Within BEEF-vdW, a neutral lithium-on-cobalt antisite in cubic LiCo₂O₄ [Fd3̄m] (28-atom supercell) is found to have an electronic density of states near the Fermi level (within about 0.4 eV) of 0.579 states/eV per atom, a spin polarization P close to the Fermi level of -67.85 %, a total spin moment m_s of the cell of 6 μB and a largest single-site spin moment (m_max) of 0.691 μB. Within HSE06 hybrid DFT, rhombohedral Mo₃PtS₄Te₄ [R3m] is found to have an electronic density of states near the Fermi level (within about 0.4 eV) of 0.193 states/eV per atom. Within DFT (PBEsol), monoclinic ordered PtNiGe₁.₂₅Si₀.₇₅ [Cm] is found to have an electronic density of states near the Fermi level (within about 0.4 eV) of 0.316 states/eV per atom. Within DFT (PBEsol), aluminum-site cadmium (4-fold site) in tetragonal La₂CuZn₄Al₃ [P4̄m2] (doped with 6.67% cadmium) is found to have an electronic density of states near the Fermi level (within about 0.4 eV) of 0.473 states/eV per atom. monoclinic Y₅MoWS₁₂ [C2] was studied in DFT-LDA (remark: doubtful: a missing or small moment may come from starting with too little spin, or none), where its electronic density of states near the Fermi level (within about 0.4 eV) equals 0.284 states/eV per atom. tetragonal Rh₂CoAl₃ [P4/mmm] was studied in r2SCAN meta-GGA, where its electronic density of states near the Fermi level (within about 0.4 eV) equals 0.242 states/eV per atom, its spin polarization P close to the Fermi level equals 30.23 % and its largest single-site spin moment (m_max) equals 0.676 μB. A neutral Mg-on-Al antisite in Mg3Pd4Al2 [P-3m1] (36-atom cell) was studied in HSE06 hybrid DFT, where its electronic density of states near the Fermi level (within about 0.4 eV) equals 0.320 states/eV per atom. orthorhombic MnAu₂ [Pnma] was studied in DFT (PBEsol), where its electronic density of states near the Fermi level (within about 0.4 eV) equals 0.543 states/eV per atom and its largest single-site spin moment (m_max) equals 3.939 μB. In experiments on MnAu2 (CaC2 type, I4/mmm), the ordered moment is 3 μB (for Mn). Within BLYP, a neutral palladium-on-sulfur antisite in coldwellite (Pd₃Ag₂S) (24-atom supercell) is found to have an electronic density of states near the Fermi level (within about 0.4 eV) of 0.430 states/eV per atom. Within HSE06 hybrid DFT, trigonal AlTaC₂ [P3m1] is found to have an electronic density of states near the Fermi level (within about 0.4 eV) of 0.066 states/eV per atom. Within SG4, lanthanum-site yttrium (next to 12 Al and 4 Ga) in tetragonal ordered LaGa₀.₅Al₃.₅ [P4mm] (1-in-8 replacement) is found to have an electronic density of states near the Fermi level (within about 0.4 eV) of 0.451 states/eV per atom. Fe2O3 [R-3c] was studied in SOGGA, where its electronic density of states near the Fermi level (within about 0.4 eV) equals 0.828 states/eV per atom, its spin polarization P close to the Fermi level equals -79.08 % and its largest single-site spin moment (m_max) equals 0.946 μB. In experiments on it, the ordered moment is 5 μB (α, corundum, for Fe). Within HSE06 hybrid DFT, Mn5Si3 [P63/mcm] (remark: doubtful: a missing or small moment may come from starting with too little spin, or none) is found to have an electronic density of states near the Fermi level (within about 0.4 eV) of 0.350 states/eV per atom. trigonal Mg₆Ag₂Ga [P3̄m1] was studied in rVV10 (remark: doubtful), where its electronic density of states near the Fermi level (within about 0.4 eV) equals 0.295 states/eV per atom. Within HSE06 hybrid DFT, aluminum-site mercury (site 4 of 4) in hexagonal Ag₅Cu₂Al₇ [P6̄m2] (doped with 14.3% mercury) (remark: doubtful: differences from other cells or methods may come from unequal k-meshes, smearings or other settings) is found to have an electronic density of states near the Fermi level (within about 0.4 eV) of 0.232 states/eV per atom. Indium-site vanadium in A15 Nb₃In (1-in-8 replacement) was studied in HSE06 hybrid DFT, where its electronic density of states near the Fermi level (within about 0.4 eV) equals 0.910 states/eV per atom.